First-principles data

crystal	symmetry	system	theory	remark	result
AlAsSiS	No. 156	-	MS-PBEl	-	hole mass (harmonic mean over directions) 0.611 m_e
MgSb2F8	No. 12	-	rVV10	-	hole mass (harmonic mean over directions) 2.020 m_e; shear modulus (Hill average) 18.18 GPa; Young's modulus (Hill average) 48.61 GPa; Poisson's ratio (Hill average) 0.337
Pb2CdO2Cl2	C2/m	sheet, 2 layers	r2SCAN+rVV10	-	hole mass (harmonic mean over directions) 1.735 m_e
InGaAl4Sb6	No. 8	-	GAM	doubtful: the gap is so narrow that the bands may be inverted	hole mass (harmonic mean over directions) 0.067 m_e
BeZn2SeTe2	No. 156	-	DFT-PBEsol	-	hole mass (harmonic mean over directions) 0.238 m_e; shear modulus (Hill average) 29.52 GPa; Young's modulus (Hill average) 75.62 GPa; elastic constant C11 100.9 GPa; elastic constant C12 36.14 GPa
CsRbAgP	No. 40	-	WC+SOC	-	hole mass (harmonic mean over directions) 1.716 m_e
AsSeCl	No. 12	-	DFT (r2SCAN)	-	hole mass (harmonic mean over directions) 0.843 m_e
Li4LaSb3O8	No. 107	-	DFT-PBEsol	doubtful: the gap is so narrow that the bands may be inverted	hole mass (harmonic mean over directions) 0.426 m_e